Simulation summary

## rocksalt CdO, (110) face, 15.2 Å thick film
LDA (VWN) results
remark: doubtful: it includes the strain energy of another functional's geometry
γ_surf: 1.52 J/m2
measured: CdO (Fm-3m): mean surface energy = 0.5 J/m² (rough surface enthalpy from heat of dissolution of powder, heat of solution calorimetry)

## Al2PAs [R3m], neutral Al vacancy (next to 1 As and 3 P), under -1% of biaxial strain in the (0001) plane ({111} on the underlying cubic axes), 28-atom cell, from the pure elements
MACE-MPA-0 (machine-learned potential) results
defect formation energy: 3.69 eV

## 4H-ZnS [P63mc], (11-20) surface, 9.6 Å film
HSE06@PBE results
ionisation energy: 6.97 eV
measured: ZnS (phase not stated): ionisation energy = 7.5 eV

## NiPtO4 [P2/m], sheet, 2 layers
GGA-PBE results
calculated electronic band gap: 0.49 eV